First-principles data

Crystal  System  Functional  Remark  Result
[Cu(C3H4N2)2(H2O)3]2+ (solvent: water)  square pyramidal, doublet, ligand bound by 2 ring N, protonated at ring N ×2; ligand, in any protonation state: imidazole  ωB97M-V/SMD//B3LYP-D4 with 12 explicit outer waters  -  total intrinsic atomic orbital charge on the outer waters 0.38 e
adsorbate-free Mo(110)  Cl atom (in Cl2Ti; bonded to Ti, and to Mo of the surface; one of 2 alike) of reacted TiCl4 (split into Cl2Ti (on Mo) and 2 × Cl (on Mo)), surface coverage 0.89 nm⁻²  RPBE ΔSCF on r2SCAN+rVV10 geometries  its lab check passed, but had no case like this; other products may be lower  core-level Cl 2p3/2 binding energy (from the Fermi level, calibrated to one measured line) 199.00 eV
GaCl3 adsorbed on Si(100)-(2×1) with one OH and one H per dimer, all OH on the same side of the row  associative (non-dissociative) adsorption at 0.85 nm⁻²  r2SCAN+rVV10  -  vacuum level shift on adsorption 0.84 eV
methylated amorphous SiO2 (a model of SiOCH), with 2.8 Si-CH3 and 1.4 OH per nm², carrying the product of O-H* + Ru(dmbd)(CO)3 → O-Ru(CO)3(dmbd·H)*  reaction Ru(CO)3(dmbd·H)* + H2 → RuH(CO)3* + dmbd·H2, 1.45 nm² supercell, gas pressure 10 Pa  transition-state theory on r2SCAN+rVV10  not checked against measurements; a higher saddle may lie on the way; one patch of a glass that a learned potential made; the slab may have a lower form  Arrhenius activation energy of the reaction from the adsorbed state (250 °C) 1.02 eV; log10 of the prefactor of the reaction from the adsorbed state in s⁻¹ (250 °C) 11.5; log10 of the rate constant of the reaction from the adsorbed state in s⁻¹ (250 °C) 1.6; log10 of the reverse rate constant in s⁻¹ (250 °C) 4.7; log10 of the reaction probability per collision (250 °C) -11.2
an interstitial O2 molecule in amorphous In2O3  at a site beside a void where it rests at charge 0 as a triplet O2 molecule, with O bonded to In at 2.62 Å, In at 2.64 Å, and O bonded to no metal, Fermi level at the conduction band minimum, against O2 gas  r²SCAN  a learned potential made the glass; not checked against measurements, and a related check on crystals missed; without dispersion; one site in one model  formation energy (charge 0) 0.91 eV; formation energy (charge -1) 0.63 eV; formation energy (charge -2) 0.45 eV
adsorbate-free Cu(111)  surface Cu atom (bonded to 9 Cu, and to C of the adsorbate; 0.1 Å above the adsorbate-free surface's top heavy atom; one of 3 alike) beside reacted ZnMe2 (split into CH3Zn (on Cu) and CH3 (on Cu)), surface coverage 1.14 nm⁻²  RPBE ΔSCF on r2SCAN+rVV10 geometries  its lab check passed, but had no case like this; other products may be lower  core-level Cu 2p3/2 binding energy (from the Fermi level, calibrated to one measured line) 932.64 eV; core-level Cu 2p3/2 binding-energy shift (relative to the substrate's own line) -0.17 eV
interstitial O at the Σ3 (112)[1-10] symmetric tilt grain boundary in CsCl-type RhAl  most stable interstitial site, one solute atom per 0.87 nm²  r²SCAN  not checked against measurements  segregation energy from an interstitial site in bulk RhAl (negative if bound) -1.74 eV
180° domain wall on the (100) plane in tetragonal PbTiO3  ε_11 = ε_22 = +1%, P ∥ x_3  HSE06 on r2SCAN+rVV10 geometries  not checked against measurements; may not be converged with the cell's length  barrier for the whole wall to move one step 90.4 mJ/m²
product complex (PC) for the ligand exchange Ga(CH3)3(g) + BCl3(g) → Ga(CH3)2Cl(g) + BCl2CH3(g)  S = 0  PW6B95-D3(BJ)//ωB97X-D3(BJ)  not checked against measurements  enthalpy at 298 K relative to the separated reactants -127.8 kJ/mol
cleavage of the Si–N bond of the silicon nitride cluster model Si(OH)3-NHSiF3 by H3PO4 in aqueous solution  3 additional explicit water molecules, 1 M etchant, associative mechanism  LC-ωPBE-D3(BJ)/SMD//B3LYP-D4  this method missed its lab check; ωB97M-V's Si-N barriers are far below those from measured etch rates  Gibbs energy barrier at 25 °C (largest rise from the reactants or any minimum reached first) 65.1 kJ/mol; log10 of the Eyring rate per bond in s⁻¹ (25 °C, 1 mol/L of etchant) 1.4
face-centered cubic Pt  substitutional Si atom (Si_Pt)  GGA-PBEsol  this method missed its lab check  isotropic principal value of the elastic dipole (positive if it expands the crystal) -4.5 eV
one Y atom on a free-standing octahedral (1T) PtS2 monolayer missing one S atom from its upper face  -  rev-vdW-DF2 on r2SCAN+rVV10 geometries  the same calculation in r2SCAN+rVV10 missed its lab check  binding energy (at its deepest site, against the free atom, positive if bound) 6.48 eV; energy relative to the free atom (at the transition state for passing through) -4.45 eV; energy relative to an adatom on the pristine sheet (at its deepest site) -1.96 eV; energy relative to an adatom on the pristine sheet (at the transition state for passing through) 0.06 eV
single copper adatom on W(110) whose surface layer is a quarter Co  -  GGA-PBEsol  not checked against measurements; the added element's arrangement is assumed  hopping diffusion barrier in the easiest direction 0.562 eV
the gas-phase oxidative addition IrCp(CO) + CH3OH → IrH(CH3O)Cp(CO)  -  r2SCAN-D4//ωB97X-D3(BJ)  the same calculation in ωB97M-V missed its lab check on transition metals' reaction enthalpies; strong spin-orbit coupling is left out  reaction enthalpy at 298 K -143.0 kJ/mol
amorphous HfO2 with 6.7 OH per nm², carrying the product of O-H* + MoO2Cl2 → O-MoO2Cl* + HCl  H2 adsorbed, slab cell with a surface area of 1.19 nm²  ωB97M-V//r2SCAN+rVV10  not checked against measurements; one patch of a glass that a learned potential made  molecular adsorption energy (negative if bound) -0.12 eV
pristine NiSi(010) in the Pnma setting with b as the smallest lattice parameter  surface Ni atom (bonded to 4 Si, and to Xe of the adsorbate; 0.1 Å above the adsorbate-free surface's top heavy atom) beside reacted XeF2 (split into Xe (on Ni) and 2 × F (on Si)), surface coverage 0.89 nm⁻²  r2SCAN ΔSCF on r2SCAN+rVV10 geometries  its lab check passed, but had no case like this; the thin slab distorts; the surface is metastable, as it has a lower form; other products may be lower  core-level Ni 2p3/2 binding-energy shift (relative to the substrate's own line) -0.87 eV; initial-state part of the Ni 2p3/2 shift (relative to the substrate's own line) -0.92 eV; final-state (screening) part of the Ni 2p3/2 shift (relative to the substrate's own line) 0.05 eV